{"compound": "LiCaMg2", "space_group": "No. 123", "system": "(001)-plane biaxial strain: +3.6%, cell clamped out of plane", "method": "DFT-PBEsol", "DOS within ~0.2 eV of EF [states/eV per atom]": 0.581, "mean in-plane stress (negative in compression) [GPa]": 1.814}
{"compound": "Ni3In2Sb2", "space_group": "No. 12", "system": "(001)-plane biaxial strain: +3%, cell clamped out of plane", "method": "LAK", "DOS within ~0.2 eV of EF [states/eV per atom]": 0.371}
{"compound": "D023 HfAl3", "method": "revTPSS", "DOS within ~0.2 eV of EF [states/eV per atom]": 0.287}
{"compound": "TiTaW6", "space_group": "No. 47", "system": "under biaxial strain of -0.8% in the (001) plane", "method": "DFT-r2SCAN", "DOS within ~0.2 eV of EF [states/eV per atom]": 0.489, "E_strain [meV per atom]": 3.091, "mean in-plane stress (negative in compression) [GPa]": -3.688}
{"compound": "Ge2Ga2Te5", "space_group": "No. 164", "system": "under biaxial strain of -1.2% in the (0001) plane", "method": "DFT (LDA)", "remark": "doubtful: the k-mesh, or the interpolation on it, may be too coarse", "DOS within ~0.2 eV of EF [states/eV per atom]": 0.375}
{"compound": "Mo2N", "space_group": "I41/amd", "method": "DFT-PBEsol", "DOS within ~0.2 eV of EF [states/eV per atom]": 0.682}
{"compound": "CdHgO2", "space_group": "No. 123", "method": "DFT-PBE", "DOS within ~0.2 eV of EF [states/eV per atom]": 0.161, "⟨vF⟩ [10⁵ m/s]": 3.454}
{"compound": "InBi", "space_group": "No. 129", "system": "uniaxial strain ε = +2.4% along [001]", "method": "PBE+D3(BJ)", "DOS within ~0.2 eV of EF [states/eV per atom]": 0.267, "⟨vF⟩ [10⁵ m/s]": 6.670, "E_strain [meV per atom]": 1.488, "applied uniaxial stress (σ > 0 for tension) [GPa]": 0.593}
{"compound": "PbSiBi2", "space_group": "R3m", "method": "DFT (LDA)", "DOS within ~0.2 eV of EF [states/eV per atom]": 0.570, "⟨vF⟩ [10⁵ m/s]": 7.610}
{"compound": "RbBiO3", "space_group": "Pm-3m", "method": "SCAN", "remark": "doubtful", "DOS within ~0.2 eV of EF [states/eV per atom]": 0.355}
{"compound": "In2Te3", "system": "atomically thin sheet, lattice parameters set to Sb2Te3 values", "method": "DFT-PBEsol", "DOS within ~0.2 eV of EF [states/eV per atom]": 0.405}
{"compound": "CaCu5-type YNi5", "method": "DFT-PBEsol", "DOS within ~0.2 eV of EF [states/eV per atom]": 1.029, "spin polarization near EF [%]": -21.91, "largest single-site spin moment (m_max) [μB]": 0.346}
{"compound": "WTe2", "system": "atomically thin sheet, in-plane εxx = εyy = +1.5%", "method": "DFT-PBEsol", "DOS within ~0.2 eV of EF [states/eV per atom]": 0.154, "E_strain [meV per atom]": 6.461, "average in-plane stress (tensile positive) [N/m]": 1.968}
{"compound": "TiRu", "space_group": "No. 129", "method": "DFT-PBEsol", "DOS within ~0.2 eV of EF [states/eV per atom]": 0.839, "⟨vF⟩ [10⁵ m/s]": 3.280}
{"compound": "NaSb", "space_group": "No. 123", "system": "lattice parameters set to NaPb values", "method": "DFT-PBE", "DOS within ~0.2 eV of EF [states/eV per atom]": 0.398, "⟨vF⟩ [10⁵ m/s]": 10.25}
{"compound": "Sr2In2AlPb", "space_group": "No. 156", "method": "DFT-r2SCAN", "DOS within ~0.2 eV of EF [states/eV per atom]": 0.501}
{"compound": "RhCo3", "space_group": "No. 65", "method": "DFT-PBE", "DOS within ~0.2 eV of EF [states/eV per atom]": 1.329, "spin polarization near EF [%]": -58.99, "largest single-site spin moment (m_max) [μB]": 1.852}
{"compound": "PdCuSn2", "space_group": "No. 58", "method": "WC", "DOS within ~0.2 eV of EF [states/eV per atom]": 0.354}
{"compound": "CsCl-type RhAl", "system": "P = 7.5 GPa", "method": "DFT-PBEsol", "DOS within ~0.2 eV of EF [states/eV per atom]": 0.247, "⟨vF⟩ [10⁵ m/s]": 5.957, "unscreened plasma energy averaged over polarisation directions [eV]": 4.990, "direction-averaged ρλ [10⁻¹⁶ Ω m²]": 16.89}
{"compound": "CsCl-type CoFe", "method": "DFT-r2SCAN", "DOS within ~0.2 eV of EF [states/eV per atom]": 0.359, "spin polarization near EF [%]": -22.60, "largest single-site spin moment (m_max) [μB]": 3.052, "experiment": "ordered moment 3 μB (B2, for Fe, ordered alloy, approximate value, polarised neutron diffraction)"}
{"compound": "HfV2N3", "space_group": "I4/mmm", "method": "DFT-PBEsol", "DOS within ~0.2 eV of EF [states/eV per atom]": 0.611}
{"compound": "CuCdGaO3", "space_group": "No. 156", "system": "P = 8 GPa", "method": "r2SCAN+D4", "remark": "doubtful: the average over energy may be far from the value at the Fermi level itself, and can even change the other way", "DOS within ~0.2 eV of EF [states/eV per atom]": 0.655}
{"compound": "MnPtGa2", "space_group": "Fm-3m", "system": "on the lattice of MnCoGa2", "method": "rSCAN", "remark": "doubtful", "DOS within ~0.2 eV of EF [states/eV per atom]": 0.941, "spin polarization near EF [%]": -53.07}
{"compound": "Sn7Si", "space_group": "Cm", "system": "-1.5% biaxial strain in the (001) plane", "method": "r2SCAN+D3(BJ)", "DOS within ~0.2 eV of EF [states/eV per atom]": 0.039}
{"compound": "Zr6BiSb", "space_group": "No. 187", "method": "DFT (LDA)", "remark": "doubtful: the average over energy may be far from the value at the Fermi level itself, and can even change the other way", "DOS within ~0.2 eV of EF [states/eV per atom]": 1.211}
{"compound": "TaNbTe4", "space_group": "P-6m2", "system": "+2% biaxial strain in the (0001) plane, other dimensions held", "method": "optB88-vdW", "DOS within ~0.2 eV of EF [states/eV per atom]": 1.010}
{"compound": "TaSeS", "system": "atomically thin sheet", "method": "DFT-PBEsol", "DOS within ~0.2 eV of EF [states/eV per atom]": 0.788}
{"compound": "B2 MgAu", "system": "under biaxial strain of -1.5% in the (111) plane", "method": "revPBE+D3(BJ)", "DOS within ~0.2 eV of EF [states/eV per atom]": 0.274, "⟨vF⟩ [10⁵ m/s]": 13.52, "E_strain [meV per atom]": 5.338, "mean in-plane stress (negative in compression) [GPa]": -3.445}
{"compound": "CoSi", "space_group": "No. 216", "method": "DFT (LDA)", "DOS within ~0.2 eV of EF [states/eV per atom]": 0.492}
{"compound": "ScVBr6", "space_group": "No. 162", "system": "lattice parameters set to ScVCl6 values", "method": "DFT-r2SCAN", "DOS within ~0.2 eV of EF [states/eV per atom]": 0.613, "spin polarization near EF [%]": 100, "largest single-site spin moment (m_max) [μB]": 1.791}
{"compound": "ZrNb2WN4", "space_group": "No. 8", "method": "DFT-PBEsol", "DOS within ~0.2 eV of EF [states/eV per atom]": 0.279}
{"compound": "cubic Laves phase YAl2", "method": "RPBE", "DOS within ~0.2 eV of EF [states/eV per atom]": 0.583}